DFT results

- Al4CO4 [No. 36], neutral Al vacancy (V_{Al}), 8b site (0.23, 0.34, 0.79), under Al-rich conditions: r²SCAN unrelaxed formation energy 11.26 eV, change of net moment 1 μB